Computed values

crystal; system; theory; remark; spin-up minus spin-down s-electron count in the atomic PAW sphere [electrons]; p-orbital spin population in the atom's PAW sphere [electrons]; d-orbital spin population in the atom's PAW sphere [electrons]
InGaZnO4 (amorphous, low density, 5.24 g/cm³); "Ga atom (neighbours O at 1.84, 1.85 and 1.85 Å; nearest metal Ga at 2.77 Å; 1.82 Å from the defect) at an O vacancy (charge +1; the missing O was bonded to 2 Ga and 1 Zn; nearest metals Ga at 1.6 Å, Ga at 1.8 Å, Zn at 2.0 Å, Zn at 3.1 Å and Ga at 3.7 Å)"; DFT-r2SCAN; "a learned potential made the glass; this form is never the stable one in HSE06"; 0.032; 0.065; 0.019